Calculated properties

* tetragonal Al3NiCoRu (P4mm), -1% biaxial strain in the (110) plane: r2SCAN meta-GGA lowest zone-center optical phonon frequency (negative if imaginary) 142.4 cm⁻¹
* tetragonal Zn2GeTe4 (I-42m): MACE-MPA-0+D3(BJ) (machine-learned potential) compression modulus 32 GPa